TM gives the V_C[0] defect (site 3 of 3) in GaSi3C3N (#6) (32-atom supercell, elemental reference states) (remark: doubtful: it includes the strain energy of another functional's geometry) a formation enthalpy of 4.78 eV.
r²SCAN predicts that the Y_Sn[0] defect in La3Y2Sn3 (#193) (32-atom supercell, elemental reference states) has a formation enthalpy of 3.00 eV.
r2SCAN-L gives the V_Ru[0] defect in Ba3Ru2ZnO9 (#164) (30-atom supercell, elemental reference states) (remark: doubtful: it includes the strain energy of another functional's geometry) a formation enthalpy of 6.24 eV.
r²SCAN gives the Ca_Mg[0] defect (12-fold site) in CaMg6Cu6 (#191) (39-atom supercell, elemental reference states) a formation enthalpy of 1.32 eV.
GGA-PBEsol predicts that the Mg_i[0] defect in MgY5Sc4 (#123) (40-atom supercell, elemental reference states) has a formation enthalpy of 1.70 eV.
HSE gives the V_B[0] defect (9-fold site) in TaRuB (#51) (36-atom supercell, elemental reference states) (remark: doubtful: it includes the strain energy of another functional's geometry) a formation enthalpy of 1.55 eV.
r²SCAN predicts that the V_Sn[0] defect (6-fold site) in LaIr6Sn4 (#187) (33-atom supercell, elemental reference states) has a formation enthalpy of 3.25 eV.
MACE-MPA-0 (machine-learned potential) predicts that the V_Pt[0] defect (next to 4 Si, 3 Ti and 1 Zr) in ZrTiPt2Si2 (#160) (24-atom supercell, elemental reference states) has a formation enthalpy of 3.23 eV.
r²SCAN gives the V_Si[0] defect (site 3 of 3) in ordered Ge0.75Si0.25 (#143) (72-atom supercell, Ge-rich conditions) (remark: doubtful) a formation enthalpy of 2.56 eV.
r²SCAN predicts that a neutral Sc-on-Cu antisite in Ba3Sc2Cu2O5S2 (I4/mmm) (28-atom cell, from the pure elements) has a formation enthalpy of 0.19 eV.
PET-OMat-S (machine-learned potential) gives the Li_i[0] defect in Cs2ZrBr5I (#107) (36-atom supercell, elemental reference states) a formation enthalpy of -0.98 eV.
r²SCAN gives the V_Hg[0] defect (site 1 of 3) in Cd2Hg3STe4 (#8) (30-atom supercell, elemental reference states) a formation enthalpy of 1.47 eV.